Computed values

crystal	space group	functional	result
GaMgLi	P3m1, #156	DFT-r2SCAN	magnetization M 0.00 μB/atom
FeLiO2	Fd-3m, #227	r2SCAN+U	electron effective mass for density of states calculations 1.20 m₀; smallest vertical gap to the next band up among states near the conduction band edge 0.00 eV; effective electron mass m_n* in the direction of lowest mass 1.25 m₀; heaviest principal electron mass 1.25 m₀; CB to CB+1 separation ΔE at the CBM k-point 0.00 eV; valence-band DOS effective mass 5.18 m₀
Ag3I2Cl	Imm2, #44	an independent-particle absorption spectrum (r2SCAN+rVV10, shifted to HSE06's gap)	Δn(589 nm) 0.045; index of refraction n for 589 nm light 2.21; theoretical energy of the absorption threshold above the fundamental gap 0.04 eV
LuCsCl3	P63/mmc, #194	r2SCAN+rVV10, for the best-conducting or the mean polarisation	interband onset energy (interband ε₂ = 1, best-conducting or average polarisation) 6.64 eV; lowest plasmon energy for the most conductive or the average polarisation 2.40 eV
Zn3NbZr4	Im-3m, #229	DFT-r2SCAN	density 7.19 g/cm3; formation energy with respect to competing phases 41 meV per atom; cohesive energy per atom 4.40 eV/atom; density of states at the Fermi level 1.09 per eV per atom
AgKTe	P63/mmc, #194	DFT-r2SCAN	ε_∞ 6.68
Na2PbF6	P-31m	DFT-r2SCAN	density 4.77 g/cm3; formation energy with respect to competing phases -37 meV per atom; cohesive energy per atom 3.71 eV/atom
MoFeLi3O5	P-1, #2	harmonic phonons (r2SCAN+U, with PBEsol+U's Born charges)	r2SCAN+U frequency of the lowest zone-center optical mode (imaginary reported as negative) 139 cm-1; r2SCAN+U maximum zone-center phonon frequency without the nonanalytic correction 653 cm-1; wavenumber of the softest cell-doubling mode from r²SCAN+U (negative when imaginary) 76 cm-1; wavenumber of the largest imaginary mode at the r²SCAN+U level (written as negative, 0 if absent) 0 cm-1; highest r2SCAN+U phonon frequency 695 cm-1; centroid of the r2SCAN+U phonon DOS 356 cm-1
Ti9Sr7P4O16	Amm2, #38	DFT-r2SCAN	largest atomic magnetic moment 0.36 Bohr magnetons; saturation magnetisation μ_0M_s 0.00 T; absolute value of the spin polarization at E_F 0.0 %; energy of the lowest non-ferromagnetic order relative to the ferromagnetic state -11 meV per magnetic atom
Zn2MgAs2	P-3m1, #164	r2SCAN+rVV10	conduction-band effective mass 0.19 m₀
Zr2NaSe3	P-6m2, #187	DFT-PBEsol	atomic volume 21.0 Å3/atom
MgCa2PN	Ima2, #46	DFT-HSE06	theoretical smallest direct band-gap energy E_g,dir 2.08 eV